Computed values

| Formula | Symmetry | Case | Functional | CBM effective mass [m₀] |
|---|---|---|---|---|
| CsRbAgAsCl6 | F-43m, #216 | on the lattice of CsRbAgSbCl6 | r2SCAN meta-GGA | 0.35 |
| Mg2GeO4 | Fd-3m | +2% biaxial strain in the (110) plane | AM05 | 0.31 |